Within r²SCAN on r²SCAN+rVV10 geometries, reacted (benzene)(1,3-cyclohexadiene)ruthenium (split into C12H13Ru (on Ru) and H (on Ru)) on pristine Ru(0001) (coverage 0.99 per nm²) (remark: other products may be lower) is found to have a work function with the adsorbate of 3.46 eV.
The adsorbed product of the step ZnEt* → Zn* + Et* (earlier: ZnEt2 dissociates at its bond to Et) on pristine Ir(111) (coverage 0.98 per nm²) was studied in r²SCAN on r²SCAN+rVV10 geometries (remark: the product may have lower forms), where its work function with the adsorbate equals 4.56 eV.
Intact adsorbed WF6 on bare, unpassivated (100) TiN (coverage 0.86 per nm²) was studied in r²SCAN on r²SCAN+rVV10 geometries, where its work function with the adsorbate equals 4.81 eV.
Intact adsorbed MgCp2 on pristine Mo(110) (coverage 0.89 per nm²) was studied in r²SCAN on r²SCAN+rVV10 geometries (remark: partly dissociated, with a bond stretched by over 18%), where its work function with the adsorbate equals 3.50 eV.